Computed values

1. amorphous HfO2 between W(110) electrodes with 6.2 more O per nm², O atom (bonded to 1 Al at 1.82 Å, 1 Hf at 2.05 Å and 1 W at 2.12 Å; bonded to the added Al; 1.3 Å outside the electrode's outer plane) at Al on W's site (in the electrode's outer plane) in a stack: PBEsol ΔSCF on r2SCAN geometries (remark: atoms' shifts narrowly missed their lab check; one small model of the interface; the stack has a lower, rebuilt form; the shift's zero is unsure by a few tenths of an eV) shift in the oxygen 1s core-electron binding energy from its mean between 3 and 5.5 Å from the metal in defect-free amorphous HfO₂ -0.57 eV, O 1s core-level shift in the initial-state approximation, referenced to the average over sites 3–5.5 Å from the metal in defect-free a-HfO₂ -0.11 eV, final-state relaxation contribution to the O 1s BE shift relative to the average for atoms 3 to 5.5 Å from the metal in pristine amorphous HfO₂ -0.46 eV
2. a-InGaO (In:Ga = 1:2), O atom (neighbours Ga at 1.90 Å (which has 4 O), Ga at 1.95 Å (4 O), Ga at 2.16 Å (5 O), In at 2.29 Å (6 O); 2.85 Å from the defect) at an O vacancy holding one H (charge -1; as H on metal; the missing O was bonded to 1 In and 2 Ga; nearest metals Ga at 1.5 Å, In at 1.6 Å, Ga at 2.3 Å, Ga at 3.3 Å and In at 3.4 Å): LAK ΔSCF on r2SCAN geometries (remark: not checked against measurements; a learned potential made the glass; metals trap two of the electrons, and in HSE06 such forms are almost never as stable as charge +1; without the cell's charged background, about 0.2 eV higher per unit of positive charge) O 1s core-level shift (CLS) from the mean O binding energy in the pristine film 0.42 eV
3. amorphous In-Ga-Zn-O (In:Ga:Zn = 3:1:1), O atom (of a hydroxyl; neighbours Zn at 1.94 Å (which has 4 O), In at 2.29 Å (5 O), In at 2.33 Å (6 O); H at 0.969 Å; 0.97 Å from the defect) at interstitial H (charge +1; as a hydroxyl; nearest metals Zn at 2.3 Å, Zn at 2.5 Å, In at 2.6 Å, In at 2.8 Å and In at 2.8 Å): r2SCAN ΔSCF (remark: a learned potential made the glass; includes a lasting rearrangement of the glass; without the cell's charged background, about 0.2 eV higher per unit of positive charge) O 1s core-level shift (CLS) from the mean O binding energy in the pristine film 1.32 eV
4. gaseous trifluoroacetic acid (CF3COOH), O atom (bonded to C), isolated gas-phase molecule: all-electron r2SCAN ΔSCF on r2SCAN+rVV10 geometries O 1s chemical shift referenced to the oxygen atom bonded to 2 H in the free H₂O molecule -0.49 eV
5. a-InGaO (In:Ga = 2:1), O atom (neighbours Ga at 1.87 Å (which has 4 O), Ga at 1.91 Å (4 O), In at 2.33 Å (6 O), In at 2.37 Å (7 O); 3.96 Å from the defect) at an O vacancy (charge 0; the missing O was bonded to 3 In and 1 Ga; nearest metals In at 2.0 Å, In at 2.1 Å, In at 2.1 Å, Ga at 2.3 Å and Ga at 4.0 Å): r2SCAN ΔSCF (remark: not checked against measurements; a learned potential made the glass; it may ionize in a larger cell) O 1s core-level shift (CLS) from the mean O binding energy in the pristine film 0.37 eV
6. a-InZnO (In:Zn = 5:1), O atom (neighbours Zn at 1.99 Å (which has 4 O), In at 2.11 Å (6 O), In at 2.12 Å (5 O); 3.23 Å from the defect) at an O vacancy (charge 0; the missing O was bonded to 3 In and 1 Zn; nearest metals In at 2.0 Å, In at 2.2 Å, In at 2.5 Å, Zn at 3.3 Å and In at 3.5 Å): HSE06 ΔSCF on r2SCAN geometries (remark: not checked against measurements; a learned potential made the glass; it may ionize in a larger cell) O 1s core-level shift (CLS) from the mean O binding energy in the pristine film -0.11 eV
7. amorphous HfO2 on amorphous SiO2, O atom (bonded to 1 Si at 1.61 Å and 1 Hf at 1.99 Å with an angle of 133°; 3.3 Å from the defect's centre; 0.7 Å into the amorphous SiO2 from the interface) at interstitial H (charge -1; 2.3 Å into the amorphous SiO2 from the interface) in a stack: HSE06 ΔSCF (remark: atoms' shifts narrowly missed their lab check; one small model of the interface) O 1s binding energy shift with respect to the same atom without the defect -0.50 eV
8. a-InGaO (In:Ga = 1:1), O atom (neighbours Ga at 1.82 Å (which has 4 O), Ga at 1.84 Å (4 O), In at 2.24 Å (6 O); 1.98 Å from the defect) at an O vacancy (charge +2; the missing O was bonded to 1 In and 2 Ga; nearest metals Ga at 2.2 Å, Ga at 2.3 Å, In at 2.5 Å, Ga at 2.8 Å and Ga at 3.6 Å): HSE06 ΔSCF on r2SCAN geometries (remark: not checked against measurements; a learned potential made the glass; without the cell's charged background, about 0.2 eV higher per unit of positive charge) O 1s core-level shift (CLS) from the mean O binding energy in the pristine film 1.28 eV
9. amorphous In-Ga-Zn-O (In:Ga:Zn = 2:1:1), O atom (of a hydroxyl; neighbours Ga at 1.91 Å (which has 4 O), Zn at 2.00 Å (4 O), In at 2.47 Å (7 O); H at 0.981 Å; 0.98 Å from the defect) at interstitial H (charge -1; as a hydroxyl; nearest metals Ga at 2.2 Å, Zn at 2.3 Å, In at 2.4 Å, In at 3.0 Å and In at 3.0 Å): HSE06 ΔSCF on r2SCAN geometries (remark: a learned potential made the glass; it may ionize in a larger cell; metals trap two of the electrons, and in HSE06 such forms are almost never as stable as charge +1; without the cell's charged background, about 0.2 eV higher per unit of positive charge) O 1s core-level shift (CLS) from the mean O binding energy in the pristine film 1.25 eV
10. a-GaZnO (Ga:Zn = 1:2), O atom (neighbours Ga at 1.85 Å (which has 4 O), Ga at 1.91 Å (3 O), Zn at 1.94 Å (4 O); 3.21 Å from the defect) at an O vacancy (charge 0; the missing O was bonded to 3 Ga; nearest metals Ga at 1.4 Å, Ga at 1.7 Å, Ga at 2.4 Å, Zn at 3.4 Å and Zn at 3.7 Å): r2SCAN ΔSCF (remark: not checked against measurements; a learned potential made the glass; includes a lasting rearrangement of the glass) O 1s core-level shift (CLS) from the mean O binding energy in the pristine film 0.03 eV
11. Al2O3 on 4H-SiC(0001), O atom (bonded to 2 Al at 1.71 to 1.77 Å with an angle of 111°; 4.7 Å from the defect's centre; 3.1 Å into the amorphous Al2O3 from the interface at the Si face (0001) of 4H-SiC) at interstitial H (charge -1; 2.9 Å into the amorphous Al2O3 from the interface at the Si face (0001) of 4H-SiC) in a stack: r2SCAN ΔSCF on HSE06 geometries (remark: atoms' shifts narrowly missed their lab check; one small model of the interface; includes a wider rearrangement of the stack) O 1s binding energy shift with respect to the same atom without the defect -0.72 eV
12. monoclinic HfO2 (space group P21/c), Al on Hf's site next to Ti on Hf's site, charge -1, atom: O with 1 Al at 1.85 Å, 1 Ti at 2.01 Å and 1 Hf at 2.04 Å, 1.8 Å from the defect: r2SCAN ΔSCF (remark: such values missed their lab check) O 1s core-level shift relative to the same site in the perfect crystal -0.30 eV, O 1s core-level binding energy shift relative to the average over O sites in the perfect crystal -0.54 eV, initial-state O 1s binding-energy shift with respect to the corresponding site in the pristine crystal -0.22 eV, screening contribution to the O 1s binding-energy shift with respect to the corresponding site in the pristine crystal -0.08 eV
13. amorphous Ga-Zn oxide (Ga:Zn = 1:1), O atom (neighbours Ga at 1.86 Å (which has 4 O), Ga at 1.88 Å (4 O), Zn at 2.04 Å (4 O); 3.5 Å from the defect) at an O vacancy (charge 0; the missing O was bonded to 2 Ga and 1 Zn; nearest metals Ga at 1.2 Å, Ga at 1.7 Å, Zn at 2.7 Å, Ga at 3.1 Å and Zn at 3.3 Å): HSE06 ΔSCF on r2SCAN geometries (remark: not checked against measurements; a learned potential made the glass) O 1s core-level shift (CLS) from the mean O binding energy in the pristine film 0.28 eV
14. a-GaZnO (Ga:Zn = 2:1), O atom (neighbours Ga at 1.85 Å (which has 4 O), Ga at 1.87 Å (4 O), Ga at 1.92 Å (4 O); 3.99 Å from the defect) at an O vacancy (charge +2; the missing O was bonded to 2 Ga and 1 Zn; nearest metals Ga at 2.1 Å, Zn at 2.1 Å, Ga at 2.5 Å, Zn at 2.8 Å and Ga at 3.1 Å): HSE06 ΔSCF on r2SCAN geometries (remark: not checked against measurements; a learned potential made the glass; includes a lasting rearrangement of the glass; without the cell's charged background, about 0.2 eV higher per unit of positive charge) O 1s core-level shift (CLS) from the mean O binding energy in the pristine film 0.52 eV
15. a-InGaO (In:Ga = 3:1), O atom (neighbours Ga at 1.86 Å (which has 4 O), In at 2.05 Å (4 O), In at 2.37 Å (6 O); 2.42 Å from the defect) at an O vacancy (charge 0; the missing O was bonded to 2 In and 1 Ga; nearest metals In at 1.6 Å, Ga at 1.6 Å, In at 2.3 Å, In at 3.2 Å and Ga at 3.5 Å): r2SCAN ΔSCF (remark: not checked against measurements; a learned potential made the glass) O 1s core-level shift (CLS) from the mean O binding energy in the pristine film 0.23 eV
16. A-type La₂O₃, Hf-vacancy pair (Hf_La–V_La), charge 0, on the O site with 4 La at 2.37 to 2.45 Å, atom: O with 1 O at 1.49 Å, 1 Hf at 2.23 Å and 2 La at 2.50 to 2.58 Å, part of the defect: HSE06 ΔSCF on r2SCAN geometries (remark: such values missed their lab check) O 1s core-level binding energy shift relative to the average over O sites in the perfect crystal 3.29 eV
17. amorphous In-Ga-Zn oxide (In:Ga:Zn = 1:4:1), O atom (neighbours Ga at 1.89 Å (which has 5 O), Ga at 1.97 Å (5 O), Zn at 2.03 Å (4 O), In at 2.29 Å (5 O); 3.65 Å from the defect) at interstitial H (charge -1; as H on metal; nearest metals Ga at 1.8 Å, In at 1.9 Å, Ga at 2.2 Å, Ga at 3.2 Å and Ga at 3.3 Å): HSE06 ΔSCF on r2SCAN geometries (remark: not checked against measurements; a learned potential made the glass; usually not the lowest form at this charge; includes a lasting rearrangement of the glass; without the cell's charged background, about 0.2 eV higher per unit of positive charge) O 1s core-level shift (CLS) from the mean O binding energy in the pristine film -0.70 eV
18. (101̄0) surface of β-Si₃N₄ with NH₂ and NH coverages of 4.5 and 4.5 nm⁻², O atom (in CHO2; bonded to C; accepting an H bond from N) of the adsorbed product of the step NH2* + HCOOH → O2CH* + NH3, 0.76 nm⁻² coverage: PBEsol ΔSCF on r2SCAN+rVV10 geometries (remark: not checked against measurements; the product may have lower forms; less sure, as electrons probably drifted into a level that the hole pulls down) O 1s binding energy shift relative to O bonded to C in gas-phase HCOOH -2.38 eV
19. amorphous In-Zn oxide (In:Zn = 1:5), O atom (neighbours Zn at 1.94 Å (which has 4 O), Zn at 2.04 Å (4 O), Zn at 2.05 Å (5 O), In at 2.06 Å (5 O)), defect-free, quenched sample 4: LAK ΔSCF on r2SCAN geometries (remark: not checked against measurements; a learned potential made the glass) O 1s core-level shift (CLS) from the mean O binding energy in the pristine film 0.05 eV
20. wurtzite BeO, F-Li pair (F_O–Li_Be), charge 0, atom: O with 3 Be at 1.58 to 1.59 Å and 1 Li at 1.79 Å, 1.8 Å from the defect: PBEsol ΔSCF on r2SCAN geometries (remark: such values missed their lab check) O 1s core-level binding energy shift from the defect-free crystal -0.86 eV
21. a-Al₂O₃ on a-SiO₂, O atom (bonded to 3 Al at 1.78 to 1.80 Å; 2.3 Å from the defect's centre; 2.8 Å into the amorphous Al2O3 from the interface) at an O vacancy (charge +1; spin moment 1 μB; 2.6 Å into the amorphous Al2O3 from the interface) in a stack: PBEsol ΔSCF on HSE06 geometries (remark: atoms' shifts narrowly missed their lab check; one small model of the interface; the mean of any spin-split line; not converged with the cell's size) O 1s binding energy shift with respect to the same atom without the defect 0.70 eV
22. a-InGaO (In:Ga = 1:5), O atom (neighbours Ga at 1.85 Å (which has 4 O), Ga at 1.87 Å (5 O), Ga at 1.93 Å (5 O)), defect-free, melt-quenched sample 3: r2SCAN ΔSCF (remark: not checked against measurements; a learned potential made the glass) O 1s core-level shift (CLS) from the mean O binding energy in the pristine film 0.09 eV
23. monoclinic ZrO2 (space group P21/c), Ga on Zr's site next to La on Zr's site, charge -2, atom: O with 1 Ga at 1.89 Å, 1 Zr at 2.06 Å and 1 La at 2.30 Å, 1.9 Å from the defect: HSE06 ΔSCF on r2SCAN geometries (remark: such values missed their lab check) O 1s core-level shift relative to the same site in the perfect crystal -0.82 eV, O 1s core-level binding energy shift relative to the average over O sites in the perfect crystal -1.07 eV
24. HfO₂ on Si(001) with an interfacial SiO₂ layer, O atom (bonded to 1 Si at 1.60 Å and 1 Hf at 2.04 Å with an angle of 124°; 2.7 Å from the defect's centre; 0.5 Å into the amorphous SiO2 from the SiO2/HfO2 interface nearest the channel's upper face) at interstitial O (charge -2; 3.1 Å into the amorphous SiO2 from the SiO2/HfO2 interface nearest the channel's upper face) in a stack: HSE06 ΔSCF (remark: atoms' shifts narrowly missed their lab check; one small model of the interface; includes a wider rearrangement of the stack; atoms move off their sites) O 1s binding energy shift with respect to the same atom without the defect -2.00 eV